First-principles data

crystal	symmetry	system	functional	remark	result
gas-phase reaction In(vinyl)3 → In(vinyl)2 + vinyl	-	-	PBE0-D3(BJ)	not checked against measurements	bond dissociation enthalpy at 298 K 291.2 kJ/mol; reaction entropy at 298 K and 1 bar 184 J/(mol K)
pair of neutral Si and Sc atoms in vacuum	-	lowest electronic state found, relative to the separate atoms	scalar-relativistic PBE0	not checked against measurements	interaction energy (1 Å apart) 75.08 eV; interaction energy (1.1 Å apart) 47.38 eV; interaction energy (1.2 Å apart) 29.77 eV; interaction energy (1.3 Å apart) 18.82 eV; interaction energy (1.4 Å apart) 11.92 eV; interaction energy (1.5 Å apart) 7.448 eV
OH-covered Cu2O(100) (5.6 bridging OH per nm²), a model for native Cu oxide	-	reaction Ru(acac)2(CO)2 → Ru(acac)2(CO)* + CO (Ru(acac)2(CO)2 = bis(acetylacetonato)dicarbonylruthenium), 1.43 nm² cell, gas at 10 Pa	transition-state theory on HSE06-D3(BJ)//r2SCAN+rVV10	r2SCAN+rVV10 missed its lab check on sticking probabilities; with estimated vibrations	log10 of the rate constant of the reaction from the adsorbed state in s⁻¹ (250 °C) -4.6
hexagonal La2RhSi3	#191	r2SCAN structure	LAK	-	mean Fermi velocity 4.40 ×10⁵ m/s
F interstitial in amorphous In-Ga-Zn-O (In:Ga:Zn = 2:1:1)	-	Fermi level at the conduction band minimum, against ½F2	HISS	a learned potential made the glass; not checked against measurements	standard deviation over sites of the formation energy (charge -1) 0.25 eV
a-In–Ga–Zn–O with cation ratio In:Ga:Zn = 4:2:3	-	O atom (bonded to 1 In and 2 Zn; to 1 In and 3 Zn without the defect; 3.29 Å from the defect) at interstitial H (charge -1; as a hydroxyl; nearest metals Ga at 2.4 Å, Zn at 2.6 Å, Zn at 2.8 Å, In at 2.9 Å and Ga at 3.0 Å)	r2SCAN meta-GGA	not checked against measurements; a learned potential made the glass; metals trap two of the electrons, and in HSE06 such forms are almost never as stable as charge +1; without the cell's charged background, about 0.2 eV higher per unit of positive charge; with the core hole its sign may differ	initial-state O 1s binding-energy shift (relative to its element's mean in the defect-free film) -0.47 eV; initial-state O 1s binding-energy shift (relative to the same atom without the defect) -0.77 eV
silicon (100) surface in the 2×1 reconstruction with one hydrogen atom at each end of every dimer	-	etch step (*Si)2(*SiH)SiBr + H2O(g) → (*Si)2SiBr(OH) + *SiH2 (H2O breaking the Si-Si dimer bond), 1.18 nm² cell	HSE06-D3(BJ)//r2SCAN+rVV10	its k-points omit Γ, so the gap may be too wide	computed gap of the thin slab with its surface states (before the step) 2.10 eV; highest occupied level of the slab (before the step, relative to vacuum) -5.72 eV; lowest unoccupied level of the slab (before the step, relative to vacuum) -3.61 eV; computed gap of the thin slab with its surface states (at the transition state) 2.13 eV; computed gap of the thin slab with its surface states (with the products adsorbed) 2.15 eV
methylated amorphous SiO2 with 2.8 Si-CH3/nm² and 1.4 OH/nm² (model of SiOCH)	-	reaction O-H* + RuCp2 → O-Ru(C5H5)* + CpH (RuCp2 = bis(cyclopentadienyl)ruthenium) at a full inhibitor layer of bis(dimethylamino)dimethylsilane (bound by SiMe2(NMe2)2 + H* → SiC4H12N* + C2H7N; 0.7 per nm²), 1.45 nm² cell	rev-vdW-DF2//r2SCAN+rVV10	not checked against measurements; one patch of a glass that a learned potential made; the slab may have a lower form	transition-state energy (relative to the separated reactants) 1.90 eV; activation barrier (from the adsorbed state) 2.47 eV; shift of the transition-state energy by the inhibitor (inhibited less uninhibited surface, each at its best site) 0.53 eV; reaction energy (from the separated reactants to the adsorbed products) 1.06 eV; reaction energy (from the separated reactants to the separated products) 2.60 eV
the gas-phase dissociative ionization e⁻ + SO2Cl2 → SOCl2⁺ + O + 2 e⁻	-	-	r2SCAN-D4//ωB97X-D3(BJ)	not checked against measurements	thermochemical threshold energy at 0 K 14.63 eV
a-In–Ga–Zn–O with cation ratio In:Ga:Zn = 3:2:1	-	O atom (bonded to 3 In and 1 Ga; 2.97 Å from the defect) at an O vacancy holding one H (charge +1; as H on metal; the missing O was bonded to 3 In and 1 Ga; nearest metals In at 1.9 Å, In at 2.2 Å, In at 2.6 Å, Ga at 2.7 Å and In at 3.8 Å)	HSE06 on r2SCAN geometries	such values missed their lab check; a learned potential made the glass	quadrupole coupling C_Q of ¹⁷O 3.50 MHz
m-phase HfO2(001) contacted on both sides by Ti3AlC(001)	-	Al atom (bonded to 1 O at 1.87 Å and 8 Ti at 2.76 to 3.04 Å; in the electrode's outer plane) in a stack	r2SCAN ΔSCF	atoms' shifts narrowly missed their lab check; one small model of the interface; the stack's own moments are left out	core-level Al 2p binding energy (from the Fermi level, calibrated to one measured line) 72.54 eV
the gas-phase dissociative ionization e⁻ + SiH3(CF3) → SiH2(CF3) + H⁺ + 2 e⁻	-	-	PBE0-D3(BJ)//ωB97X-D3(BJ)	not checked against measurements	thermochemical threshold energy at 0 K 17.39 eV
a-InGaZnO4 obtained at a quenching rate of 270 K ps⁻¹	-	11 non-hydroxyl O atoms (those within 4 Å of the defect) at interstitial H (charge +1; as a hydroxyl; nearest metals Ga at 2.4 Å, Ga at 2.6 Å, In at 2.7 Å, In at 2.8 Å and Ga at 2.9 Å)	r2SCAN meta-GGA	not checked against measurements; a learned potential made the glass; without the cell's charged background, about 0.2 eV higher per unit of positive charge	mean initial-state O 1s binding-energy shift (relative to the same atoms without the defect) 0.18 eV
the reaction SiH3I* → SiH2I* + H* on Si-terminated C49-TiSi2(021) (axes a < c < b)	-	-	harmonic transition-state theory on rev-vdW-DF2	this method missed its lab check on barriers; it probably has a faster way to split; further bonds break past the saddle	log10 of the forward rate constant in s⁻¹ (200 °C) 12.4; log10 of the forward rate constant in s⁻¹ (300 °C) 12.3; log10 of the forward rate constant in s⁻¹ (400 °C) 12.3; log10 of the backward rate constant in s⁻¹ (300 °C, per site at unit coverages) 2.9; log10 of the reaction probability per collision from the gas (300 °C) -0.9
the reaction SiH2I2* → SiHI2* + H* on Si-terminated tetragonal WSi2(112)	-	-	harmonic transition-state theory on rev-vdW-DF2	this method missed its lab check on barriers	log10 of the forward rate constant in s⁻¹ (200 °C) 11.1; log10 of the forward rate constant in s⁻¹ (300 °C) 11.3; log10 of the forward rate constant in s⁻¹ (400 °C) 11.5; log10 of the backward rate constant in s⁻¹ (300 °C, per site at unit coverages) 0.1; log10 of the reaction probability per collision from the gas (300 °C) -0.5
the aqueous cleavage of the Ge-H bond of GeF3-H by HF2⁻	-	3 further explicit waters, etchant at 1 mol/L, associative path	r2SCAN-D4/SMD//B3LYP-D4	this method missed its lab check; the change with temperature is unreliable; ωB97M-V's barriers for Ge and SiGe are far above those from measured etch rates	log10 of the Eyring rate per bond in s⁻¹ (80 °C, 1 mol/L of etchant) 6.4
single Li impurity atom in amorphous BN with sp² bonding	-	Fermi level at mid-gap	DD-PBE0 on r2SCAN geometries	not checked against measurements; the glass is a bond-switching model	most stable charge state 1 e
germanium (100) surface in the 2×1 reconstruction with one hydrogen atom at each end of every dimer	-	etch step F2(g) → F (on a further Ge) + F (on the site's own Ge), with none of the surface's bonds parted (the first reaction of F2 near the Ge-Ge back bond of (*Ge)2GeF2; once the site has reacted with 1 HF), 1.28 nm² cell	r2SCAN+rVV10	not checked against measurements	reaction energy (from the separated reactants to the product) -4.46 eV
hydroxylated monoclinic ZrO2(-111), with 4.5 bridging OH per nm²	-	reaction O-H* + MoOF4 → O-MoOF3* + HF, 1.33 nm² cell	r2SCAN+rVV10	this method missed its lab check on barriers; a lower path may exist	transition-state energy (relative to the separated reactants) -2.27 eV
single Ru adatom atop a coherently strained Au monolayer on Ru(0001)	-	-	DFT (PBEsol)	not checked against measurements; the added element's arrangement is assumed	hopping diffusion barrier in the easiest direction 0.059 eV
gas-phase ion-pair formation e⁻ + Zn(NMe2) → Zn⁺ + NMe2⁻ + e⁻	-	-	ωB97M-V//ωB97X-D3(BJ)	not checked against measurements	thermochemical threshold energy at 0 K 9.29 eV
triclinic Ge4Se3S	#2	As in an interstitial position (As_{i}), an ordered alloy	r2SCAN+rVV10	-	Bader charge of the As atom (defect charge +3) 0.60 e; Bader charge of the As atom (defect charge +1) -0.08 e; Bader charge of the As atom (defect charge -1) -0.11 e
the aqueous cleavage of the Si-N bond of Si(NH2)3-NHSi(OH)3 (a cluster model of silicon nitride) by HF2⁻	-	3 further explicit waters, etchant at 1 mol/L, associative path	LC-ωPBE-D3(BJ)/SMD//B3LYP-D4	this method missed its lab check; the change with temperature is unreliable; probably overstates the barrier, as another protonated group would leave first; ωB97M-V's Si-N barriers are far below those from measured etch rates	log10 of the Eyring rate per bond in s⁻¹ (80 °C, 1 mol/L of etchant) 5.7
rhodium(III) oxide(II)	-	-	rev-vdW-DF2	-	highest phonon frequency, without LO-TO splitting 636 cm-1; zero-point energy 0.074 eV/atom; vibrational entropy at 298 K per mole of formula units 76.8 J/(mol K)